Simulation summary

When Ru2GaP in P4/mmm is calculated with PET-MAD-S 1.6 (machine-learned potential), the compression modulus is 224 GPa. When YHSe2 in P21/m is calculated with rVV10, the compression modulus is 27 GPa. We ran GGA-PBEsol on ScNiAl2 in Cmcm and found that its compression modulus is 113 GPa. We ran GGA-PBEsol on Ag3PSe4 in P-43m and found that its compression modulus is 57 GPa.